MACE-MPA-0 (machine-learned potential) predicts that WTiTe8 in P422, #89 has a bulk modulus of 37 GPa. DFT (PBEsol) predicts that AlTi3N4 in P3m1, #156 has a bulk modulus of 203 GPa.